DFT results

Crystal & Space group & System & Method & Remark & Result & expt. \\
\hline
Co2AuSi4 & #166 & germanium replacing silicon (10-fold site), 1/16 substitution & r2SCAN meta-GGA & - & ΔE_sub 0.81 eV & - \\
HfTiPt2Se6Te2 & #1 & - & r2SCAN meta-GGA & doubtful: it includes the strain energy of another functional's geometry & ΔE_mix vs. Cm TiPtSe3Te and Cm HfPtSe3Te 3.275 meV per atom & - \\
IrRhAl2 & #225 & (110) surface, thickness t = 6.3 Å & GGA-PBEsol & doubtful & mean density of states in a window of roughly ±0.2 eV centred on EF 0.469 states/eV per atom & - \\
YZrZn2 & - & film, in (110) orientation,, about 7 Å thick, orientation given in the ordered crystal's axes, with dysprosium in place of the outermost yttrium & GGA-PBEsol & - & mean density of states in a window of roughly ±0.2 eV centred on EF 1.959 states/eV per atom; near-EF spin polarization -50.16 %; highest spin moment of any atom 4.571 μB & - \\
CdO & I4/mcm & - & MACE-MPA-0 (machine-learned potential) & - & E_form -1.10 eV atom⁻¹ & CdO (Fm-3m): formation enthalpy = -258.35 kJ/mol (single crystal, 298 K) \\
MoIr2Al & #123 & (110) surface, thickness t = 6.0 Å & PET-OMAD-S (machine-learned potential) & - & surface energy σ 2.95 J m-2 & - \\
Y5Pd2Ag & Fmmm & neutral Pd vacancy, 32-atom cell & HSE06 hybrid DFT & - & mean density of states in a window of roughly ±0.4 eV centred on EF 0.871 states/eV per atom & - \\
GdCrO4 & - & (110) film, about 10 Å thick & HSE06 hybrid DFT & - & highest spin moment of any atom 6.947 μB & - \\